DFT results

Formula; Case; Method; Remark; Result
boron interstitial solute in the (112)[11̄0] symmetric tilt grain boundary of MoSi₂ with the C11b structure; most stable interstitial site, one solute atom per 0.82 nm²; r²SCAN; not checked against measurements; segregation energy from an interstitial site in bulk MoSi2 (negative if bound) -1.72 eV
interstitial F at the metastable form of the coincidence interface of tetragonal MoSi2(110) with O-terminated α-quartz SiO2(0001); one solute atom per 1.59 nm², matched at 9:7 surface cells, rotated by 19°, SiO2 strained by 4.4% and 4%; r²SCAN; "not checked against measurements; an idealized interface, with no sites tried inside the SiO2; the partner has distorted; the clean interface may be only metastable; the host has moments that may be an artifact"; segregation energy from an interstitial site in bulk MoSi2 (negative if bound) (most stable site) -7.00 eV